First-principles data

We ran vdW-DF3-opt2 on CdGeI<sub>4</sub> (P2/m, no. 10) and found that its energy relative to the composition-weighted average of GeI<sub>2</sub> and CdI<sub>2</sub> in their R-3m forms is 3.938 meV/atom. When Cd<sub>3</sub>GeI<sub>8</sub> (R-3m, no. 166) is calculated with HSE06 hybrid DFT (remark: doubtful: it includes the strain energy of another functional's geometry), the energy relative to the composition-weighted average of GeI<sub>2</sub> and CdI<sub>2</sub> in their R-3m forms is 5.825 meV/atom.